## amorphous In-Ga-Zn-O (In:Ga:Zn = 3:2:1), 36 In atoms, defect-free quenched configuration #1
LAK on r²SCAN geometries results
remark: such values missed their lab check, which had only other elements; a learned potential made the glass
site-averaged absolute value of C_Q for ¹¹⁵In (all In sites): 206 MHz
average absolute ¹¹⁵In NQCC (C_Q) across the 17 sites bonded to 5 O atoms: 233 MHz
average absolute ¹¹⁵In NQCC (C_Q) across the 19 sites bonded to 6 O atoms: 182 MHz

## gas-phase reaction e + SiCl(NH₂)₃ → NH₂⁺ + SiCl(NH₂)₂ + 2e
ωB97M-V//ωB97X-D3(BJ) results
remark: not checked against measurements
thermochemical onset at 0 K: 15.95 eV

## SiO₂ (amorphous, dried, strained and exposed Si, free OH: 1.4/nm²), C atom (in C5HF6O2; bonded to 3 F and C; C-F 1.33 to 1.35 Å, C-C 1.55 Å) of reacted hexafluoroacetylacetone (enol) (split into C5HF6O2 (on Si) and H (on O)), adsorbed at an areal density of 0.69/nm²
r²SCAN ΔSCF on r²SCAN+rVV10 geometries results
remark: its lab check passed, but had no case like this; one small patch, and a learned potential made the glass; the surface is metastable, as it has a lower form; other products may be lower
BE(C 1s) relative to E_vac of the surface prior to adsorption (single-line experimental calibration): 298.00 eV

## the reaction Mo(N(CH3)2)2(NH2)* + H* → Mo(N(CH3)2)(NH2)* + HN(CH3)2* on Mo/N-terminated β-Mo2N(001)
harmonic transition-state theory on r²SCAN+rVV10//rev-vdW-DF2 results
remark: the same calculation in rev-vdW-DF2 missed its lab check on barriers; the saddle is only one stage's, and another may be higher; DFT didn't follow the whole path
200 °C forward rate constant per site at unit coverages, log10(k/s⁻¹): -5.0
300 °C forward rate constant per site at unit coverages, log10(k/s⁻¹): -1.8
400 °C forward rate constant per site at unit coverages, log10(k/s⁻¹): 0.4
log10 of the backward rate constant in site⁻¹ s⁻¹ at 300 °C and unit coverages: -0.1

## Cl on O's site in amorphous Ga-Zn oxide (Ga:Zn = 1:2), at an O site originally bonded to Ga at 1.85 Å, Zn at 1.97 Å, Zn at 2.02 Å, Zn at 2.12 Å
HISS results
remark: a learned potential made the glass; not checked against measurements; one site in one model; the ion has left its site, so it's more like an interstitial near a neutral vacancy
transition level (−1/+1) below E_c: 0.22 eV

## Ag2 Ge1 Li1 [Fm3̄m], (111)-oriented single crystal, current in the (111) plane at 90° to [101̄], completely diffuse boundary scattering at the surfaces
r²SCAN + a Boltzmann size-effect model results
remark: not checked against measurements; its bulk resistivity comes from a calculation that missed its lab check; the phonons aren't converged
thin-film resistivity at 295 K and 5 nm thickness: 25.1 μΩ cm
thin-film resistivity at 295 K and 10 nm thickness: 19.0 μΩ cm
thin-film resistivity at 295 K and 20 nm thickness: 16.0 μΩ cm

## clean Ru(0001) surface, reaction [C2H5S]* + Ru(EtCp)2 → EtCp* + [C2H5S]Ru(EtCp) (Ru(EtCp)2 = bis(ethylcyclopentadienyl)ruthenium) at a full inhibitor layer of diethyl sulfide (bound by Et2S → C2H5S* + C2H5*; 2.5 per nm²), 1.57 nm² supercell
r²SCAN+rVV10 results
remark: not checked against measurements; from a constrained structure, not a true saddle
transition-state energy relative to the separated reactants: 1.59 eV
activation energy from the adsorbed state: 2.39 eV

## surface reaction CCHCHCCHC(ads) → CHCCHCHC(ads) + C(ads) on oxygen-covered Rh(111) (6.0 O atoms/nm²), surface cell area 1.01 nm²
harmonic transition-state theory on r²SCAN+rVV10//rev-vdW-DF2 results
remark: the same calculation in rev-vdW-DF2 missed its lab check on clean surfaces' barriers; the layer rearranges into a higher form than its reference, and a lower one may exist; the slab's lower magnetic state isn't used
base-10 logarithm of the forward reaction rate constant in s⁻¹ at 200 °C: -1.5
base-10 logarithm of the forward reaction rate constant in s⁻¹ at 300 °C: 1.0
base-10 logarithm of the forward reaction rate constant in s⁻¹ at 400 °C: 2.8
log10 of the backward rate constant in site⁻¹ s⁻¹ at 300 °C and unit coverages: 2.7

## thermal atomic layer deposition of CoSi₂ from sequential pulses of Co(acac)3 and SiH₄ on the Si-terminated CoSi₂(111) surface, doses: 10 Pa for 2 s then 100 Pa for 10 s, with 5 s purges, acac: acetylacetonate
a mean-field microkinetic model on optB88-vdW//rev-vdW-DF2 (worse than guessing on published processes) results
remark: this model missed its lab check; growth from the precursor alone may be false; the model has no sink for the precursor's carbon, so any that stays limits growth; no growth of CoSi2, with solid SiO2 favoured; that may be false, as this functional puts deposition too far uphill; not yet steady
net Co growth per cycle at 300 °C: 0.012 atoms/nm²
net Si growth per cycle at 300 °C: 0.024 atoms/nm²
net Co growth per cycle at 400 °C: 0.0057 atoms/nm²
net Si growth per cycle at 400 °C: 0.011 atoms/nm²

## gas-phase reaction InMe2(CH2SiMe3) → InMe2 + CH2SiMe3
a collision-limit estimate on ωB97M-V//PBE0-D3(BJ) results
remark: not checked against measurements
upper-bound log10 k(p→∞) at 200 °C, with k in s⁻¹: -10.6
upper-bound log10 k(p→∞) at 300 °C, with k in s⁻¹: -5.3
upper-bound log10 k(p→∞) at 400 °C, with k in s⁻¹: -1.5

## gas-phase dissociative ionization e⁻ + Hf(tBu)Cl3 → Hf(tBu)Cl2 + Cl⁺ + 2 e⁻
r²SCAN-D4//ωB97X-D3(BJ) results
remark: not checked against measurements
thermochemical onset at 0 K: 18.41 eV

## Cs7O [P-6m2], r2SCAN structure
r²SCAN + Boltzmann transport with a constant mean free path results
remark: this method missed its lab check
ordinary Hall coefficient R_0 at 295 K in a weak field parallel to a (negative for electron-like carriers): -17.2 ×10⁻¹⁰ m³/C
low-field ordinary Hall coefficient R_H at 295 K for B ∥ c: -8.80 ×10⁻¹⁰ m³/C
direction-averaged ordinary low-field Hall coefficient R_H at 295 K (negative for electrons): -14.4 ×10⁻¹⁰ m³/C

## dissociation of adsorbed C₂H₂ into adsorbed CHC and H on O-precovered Mo(110) (10.7 O atoms per nm²), surface cell area 1.12 nm²
optB88-vdW//rev-vdW-DF2 results
remark: the same calculation in rev-vdW-DF2 missed its lab check on clean surfaces' barriers; the layer rearranges into a lower form than its reference; the layer has a lower arrangement that the search missed; the layer rearranges into a higher form than its reference, and a lower one may exist
reverse activation energy relative to the separately adsorbed products: 0.96 eV

## the reaction BI3* → BI2* + I* on Cu(111)
optB88-vdW//rev-vdW-DF2 results
remark: the same calculation in rev-vdW-DF2 missed its lab check
transition-state energy relative to the adsorbed reactant: 0.00 eV
E_TS relative to the gas-phase reactant: -1.84 eV

## 4H-carborundum [P6₃mc], complex formed by a vacant silicon site and nitrogen substituting for carbon (Va_Si–N_C), most stable geometry for each charge state
DD-r²SCAN results
remark: not checked against measurements
V_rel (q = -1, E_F = VBM): 0.1 Å^3
relaxation volume in charge state -1 with the Fermi level at the conduction band minimum: -0.3 Å^3
linear strain dependence of the formation energy under in-plane biaxial tension on (001), defect charge -1, Fermi level pinned at the valence band edge: -4 meV/%
minimum ∂E_form/∂ε over orientations, uniaxial tension along [100] with lateral relaxation, charge state -1, Fermi level at E_v: -25 meV/%
max ∂E_form/∂ε for [100] uniaxial stress, tension positive, maximum taken over orientations, charge state q = -1, ε_F = VBM: 45 meV/%

## InP:Si (F-43m, [Si] = 1.2×10²¹ cm⁻³, 6.25% of the P sublattice), neutral dopants in a periodic supercell, lattice constants fixed at the undoped r2SCAN+rVV10 values, without SOC
HSE06 on r²SCAN geometries results
remark: this method missed its lab check
calculated E_g(doped) − E_g(undoped), taken between host-like band edges: -0.091 eV